Task: estimate the r²SCAN result for rhombohedral Sr8Bi10O27 (space group No. 148).
Answer: cell volume per atom 15.9 Å3/atom

Q: What does r2SCAN+rVV10 give for hexagonal KNi3S3 (space group No. 176)?
A: The cell volume per atom is 17.8 Å3/atom.